O$_{6}$SnSr$_{2}$Zr in I4/m, +1% (110) biaxial strain; HSE06; theoretical E$_{g}$ (direct) 5.813 eV
PbMgSSe in Pmm2; PBE0@PBE; theoretical E$_{g}$ (direct) 3.038 eV